NbMg$_2$BO$_6$ (space group Pnma, #62) by r²SCAN => Nb quadrupolar coupling constant C$_Q$ (absolute value) 76.1 MHz, highest-frequency Nb NQR line 12.1 MHz, electric field gradient (EFG) V$_{zz}$ at boron nuclei -0.65 ×10²¹ V/m², EFG asymmetry parameter η at the B site 0.96, B quadrupolar coupling constant C$_Q$ (absolute value) 0.641 MHz, highest-frequency B NQR line 0.366 MHz
CuBa$_2$Ge$_3$ (space group Fmmm, #69) by r²SCAN => volume 26.7 Å3/atom
La8CoNi2Ir (space group P2/m) by r²SCAN => Ni quadrupolar coupling constant C$_Q$ (absolute value) 31.3 MHz, highest-frequency Ni NQR line 16.6 MHz
Rh2Ga (space group I4/mmm) by r²SCAN => mean Bader effective charge Q$_B$ of Rh -0.34 e, mean Bader effective charge Q$_B$ of Ga 0.68 e
AcLaLi$_2$F$_8$ (space group I$\bar{4}$, #82) by r²SCAN => ΔE$_{hull}$ 59 meV per atom, cohesive energy E$_c$ 5.50 eV per atom, mass per unit volume 5.18 g/cm^3, E$_{form}$ (SOC) -4.025 eV per atom
Cu$_2$K$_3$RbP$_2$ (space group Pm, #6) by r2SCAN+rVV10 shifted to the HSE06 gap => refractive index at 589 nm in a direction 34° from the a axis 2.42, refractive index at 589 nm at 51° to the c axis 2.83, RI at 589 nm (along b) 3.21
Li$_3$NaCs$_2$Sb$_2$ (space group Pm, #6) by HSE06 => calculated electronic band gap 1.32 eV
IrPt4 (space group R-3m) by r²SCAN (remark: metallic, and in good metals electrons carry most of the heat) => bulk/shear modulus ratio 3.64, longitudinal wave speed c$_L$ 4.30 km s⁻¹, shear-wave speed c$_s$ 1.93 km s⁻¹, average sound speed v$_{avg}$ 2.18 km s⁻¹, θ$_D$ 262 K, minimum lattice contribution to the thermal conductivity 0.74 W m-1 K-1
CeLaSbO$_2$ (space group I4mm, #107) by r²SCAN => ΔE$_f$ -2.95 eV per atom
TiNb2Rh9 (space group P4/mmm) by r²SCAN => density of states at the Fermi energy 0.53 per eV per atom
Sr5Rh2Ag (space group I4/mcm) by r²SCAN => reflectivity (450 nm) 49 %, reflectivity (550 nm) 52 %, reflectivity (633 nm) 52 %, reflectivity (650 nm) 52 %
Cs2Ba2US6 (space group C2/m) by r2SCAN+rVV10 shifted to the HSE06 gap => calculated onset–gap separation (E$_{onset}$ − E$_{gap}$) 0.36 eV, optical absorption edge at 10 μm⁻¹ (direct transitions only) 2.89 eV, α at 589 nm (direct transitions only) 0.00 per μm, maximum theoretical PV efficiency for a 0.5-micrometer-thick absorber (direct absorption only) 6.8 %
Zn$_6$Au$_2$Sr (space group P4/mmm, #123) by r²SCAN => volume 18.0 Å3/atom
GaNiMnCr (space group F$\bar{4}$3m, #216) by r²SCAN => number of 3d electrons per chromium atom in filled states 5.2, band center ε_3d − E$_F$ of occupied Cr states -2.52 eV, number of 3d electrons per manganese atom in filled states 5.6, band center ε_3d − E$_F$ of occupied Mn states -3.25 eV, number of 3d electrons per nickel atom in filled states 8.8, band center ε_3d − E$_F$ of occupied Ni states -2.61 eV
RhZrHfSc (space group P4mm, #99) by r²SCAN => net magnetization 0.18 μ_B/atom
CuTbGe (space group P6$_3$mc, #186) by r²SCAN => elastic stiffness constant C$_{11}$ 207 GPa, elastic stiffness constant C$_{12}$ 61.2 GPa, elastic stiffness constant C$_{13}$ 71.7 GPa, elastic stiffness constant C$_{33}$ 75.2 GPa, elastic stiffness constant C$_{44}$ 65.9 GPa
VRh2 (space group Pnma) by r²SCAN => unscreened Drude plasma energy 3.04 eV, smallest principal Drude plasma energy ħω_p 2.76 eV, lowest bulk plasmon energy 10.43 eV, solar absorptivity of the opaque material 36 %, T$_{vis}$ of a 10 nm film 8 %, spectral extent of optical hyperbolicity 0.00 eV
Ra2AcTaO6 (space group C2/m) by r²SCAN => m$_e$* 0.71 m_e
SnCdAg$_2$Se$_2$S$_2$ (space group C2, #5) by GW (G₀W₀@r2SCAN) => Z(VBM) 0.73, quasi-particle pole strength at the conduction band bottom 0.76
InAuPtSc (space group F$\bar{4}$3m, #216) by r²SCAN => ħω_p 6.48 eV, root-mean-square Fermi velocity 8.12 ×10⁵ m/s, figure of merit ρ$_{0λ}$ 9.77 ×10⁻¹⁶ Ω m²
SrCrN3 (space group Cmcm) by r²SCAN => local magnetic moment on Cr 1.12 μB
InSrAsO (space group P6$_3$mc, #186) by r2SCAN+SOC => hole-band spin splitting 0.00 meV, magnitude of the conduction-band spin splitting 0.00 meV, spin-splitting strength α in the conduction band 0.32 eV Å
Cu2Au4AlSn (space group R-3m) by r²SCAN => Cu 3d projected DOS at the Fermi level (states/eV per Cu atom) 0.086, Au 5d projected DOS at the Fermi level (states/eV per Au atom) 0.072, Al 3p projected DOS at the Fermi level (states/eV per Al atom) 0.29, Sn 5s projected DOS at the Fermi level (states/eV per Sn atom) 0.13, Sn 5p projected DOS at the Fermi level (states/eV per Sn atom) 0.39
SiH$_2$ClF (space group Cmc2$_1$, #36) by r2SCAN+rVV10 => m$_e$* 0.66 m_e